Calculated properties

P42/nmc tetragonal Hf₀.₅Zr₀.₅O₂, Eu on 6.25% of cation sites, compensating O vacancies on 1.56% of O sites, fully relaxed Hf₁₅Zr₁₅Eu₂O₆₃ supercell, one special quasi-random structure by r2SCAN+rVV10 => effective coordination number of O 3.4, mean bond length of O 2.152 Å
monoclinic (P21/c) HfO2 with Al on 6.25% of the cation sites and Ta on 6.25% of the cation sites, clamped to the polar phase's (001) plane at 0% biaxial strain, in its own lowest orientation, one quasi-random Hf28Al2Ta2O64 cell by r2SCAN+rVV10 => effective coordination number of O 3.4, mean bond length of O 2.107 Å
Sn-doped polar orthorhombic Hf₀.₅Zr₀.₅O₂ (Pca2₁) with Sn on 6.25% of cation sites, (111) film, 0% biaxial strain, one Hf₁₅Zr₁₅Sn₂O₆₄ SQS by r2SCAN+rVV10 => effective coordination number of O 3.4, mean bond length of O 2.136 Å
polar orthorhombic (Pca21) Hf₀.₅Zr₀.₅O₂ with Sr on 3.12% of the cation sites and compensating vacancies on 1.56% of the O sites, (111) film, -2% biaxial strain, one Zr₁₆Hf₁₅SrO₆₃ SQS by r2SCAN+rVV10 => effective coordination number of O 3.4, mean bond length of O 2.123 Å
P42/nmc-phase ZrO₂ with 6.25% Y and 3.12% Ce cation substitution, compensated by vacancies on 1.56% of the O sites, fully relaxed Zr₂₉Y₂CeO₆₃ supercell, one special quasi-random structure by r2SCAN+rVV10 => effective coordination number of O 3.4, mean bond length of O 2.171 Å
polar orthorhombic Hf₀.₅Zr₀.₅O₂ containing Ge on 3.12% of cation sites and uncompensated V_O on 3.12% of O sites, fully relaxed Zr₁₆Hf₁₅GeO₆₂ supercell, one special quasi-random structure by r2SCAN+rVV10 => effective coordination number of O 3.4, mean bond length of O 2.130 Å
lanthanum-doped Hf₀.₅Zr₀.₅O₂, antipolar orthorhombic phase (Pbca), 6.25% of cation sites doped, 1.56% of oxygen sites vacant as compensation, coherent with the (111) plane of the polar phase at +2% biaxial strain, in its own most stable orientation, one SQS supercell (Hf₁₅Zr₁₅La₂O₆₃) by r2SCAN+rVV10 => effective coordination number of O 3.3, mean bond length of O 2.155 Å
Pca2₁ HfO₂ with La on 12.5% and Nb on 12.5% of the cation sites, fully relaxed Hf₂₄La₄Nb₄O₆₄ supercell, one special quasi-random structure by r2SCAN+rVV10 => effective coordination number of O 3.1, mean bond length of O 2.128 Å
tetragonal (P42/nmc) Hf0.5Zr0.5O2 with Al on 6.25% of the cation sites and compensating vacancies on 1.56% of the O sites, clamped to the polar phase's (001) plane at -2% biaxial strain, in its own lowest orientation, one quasi-random Hf15Zr15Al2O63 cell by r2SCAN+rVV10 => effective coordination number of O 3.2, mean bond length of O 2.102 Å
La,Ta:HfO₂, orthorhombic Pbcn, 12.5% La + 12.5% Ta on cation sites, fully relaxed Hf₂₄La₄Ta₄O₆₄ supercell, one special quasi-random structure by r2SCAN+rVV10 => effective coordination number of O 2.8, mean bond length of O 2.091 Å
hexagonal wurtzite GaN with a cation-site Zn fraction of 4.17% and an anion-site O fraction of 4.17%, fully relaxed Ga₄₆Zn₂N₄₆O₂ supercell, one special quasi-random structure by r2SCAN+rVV10 => effective coordination number of O 3.8, mean bond length of O 1.996 Å
polar orthorhombic Hf₀.₅Zr₀.₅O₂ containing Si on 6.25% of cation sites and uncompensated V_O on 1.56% of O sites, fully relaxed Hf₁₅Zr₁₅Si₂O₆₃ supercell, one special quasi-random structure by r2SCAN+rVV10 => effective coordination number of O 3.1, mean bond length of O 2.086 Å
(Ta, N)-codoped Pbcn Hf₀.₅Zr₀.₅O₂ with 3.12% of the cations replaced by Ta and 1.56% of the anions by N, fully relaxed Zr₁₆Hf₁₅TaO₆₃N supercell, one special quasi-random structure by r2SCAN+rVV10 => effective coordination number of O 2.9, mean bond length of O 2.087 Å, effective coordination number of N 2.5, mean bond length of N 2.004 Å
La,Y-codoped m-ZrO₂ (P21/c), 6.25% La and 6.25% Y per cation site, compensating V_O on 3.12% of O sites, fully relaxed Zr₂₈La₂Y₂O₆₂ supercell, one special quasi-random structure by r2SCAN+rVV10 => effective coordination number of O 3.3, mean bond length of O 2.151 Å
P42/nmc tetragonal Hf₀.₅Zr₀.₅O₂, Ga on 6.25% of cation sites, compensating O vacancies on 1.56% of O sites, coherent with the (111) plane of the polar phase at -1% biaxial strain, in its own most stable orientation, one SQS supercell (Hf₁₅Zr₁₅Ga₂O₆₃) by r2SCAN+rVV10 (remark: the tetragonal cell is distorted, and is tetragonal only on average) => effective coordination number of O 3.2, mean bond length of O 2.117 Å
HfO₂:Y,Nb (6.25 and 6.25 cat%, respectively) in the monoclinic P21/c phase, coherent with the (001) plane of the polar phase at +2% biaxial strain, in its own most stable orientation, one SQS supercell (Hf₂₈Y₂Nb₂O₆₄) by r2SCAN+rVV10 => effective coordination number of O 3.4, mean bond length of O 2.125 Å